Mn3PtPdNi7 (Pmmm)
functional: DFT (PBEsol)
a: 3.644 angstrom
unit-cell edge length b: 3.662 angstrom
lattice parameter c: 10.49 angstrom
crystallographic density Dx: 10.41 g/cm^3
average distance from each atom to its closest neighbor: 2.489 angstrom
shortest Pd–X distance (X in the first shell): 2.583 angstrom

TaCoSi (F-43m)
functional: r2SCAN+rVV10
absorption edge at α = 10 μm⁻¹: 2.082 eV
optical reflectance for 589 nm light: 49.38 %
refractive index at a wavelength of 589 nm: 5.681
extinction coefficient at 589 nm: 0.503
refractive index at a wavelength of 193 nm: 1.930
extinction coefficient at 193 nm: 2.683